DFT results

When rhombohedral barium oxide (Ba₄O₃) [R3̄m, no. 166] is calculated with MACE-MPA-0 (machine-learned potential), the elastic stiffness constant C44 is 6.69 GPa, the Hill-averaged Poisson ratio is 0.316, the isotropic aggregate VP is 3.127 km/s, the transverse acoustic velocity vT in polycrystalline form is 1.621 km/s and the Debye temperature derived from elastic moduli is 178.8 K. We ran MACE-MPA-0 (machine-learned potential) on SbScO3 [R3m] and found that its elastic stiffness constant C44 is 24.17 GPa, its Hill-averaged Poisson ratio is 0.310, its isotropic aggregate VP is 5.351 km/s, its transverse acoustic velocity vT in polycrystalline form is 2.807 km/s and its Debye temperature derived from elastic moduli is 375.6 K. When tetragonal ordered MgZr₀.₅Ti₀.₅Pd₂Bi₂ [I4̄, no. 82] is calculated with SevenNet-l3i5 (machine-learned potential), the elastic stiffness constant C44 is 19.64 GPa, the Hill-averaged Poisson ratio is 0.398, the isotropic aggregate VP is 3.490 km/s, the transverse acoustic velocity vT in polycrystalline form is 1.437 km/s and the Debye temperature derived from elastic moduli is 170.5 K. We ran MACE-MPA-0 (machine-learned potential) on tetragonal Co-Rh compound CoRh [P4/nmm, no. 129] and found that its elastic stiffness constant C44 is 153.8 GPa, its Hill-averaged Poisson ratio is 0.287, its isotropic aggregate VP is 6.077 km/s, its transverse acoustic velocity vT in polycrystalline form is 3.321 km/s and its Debye temperature derived from elastic moduli is 471.4 K.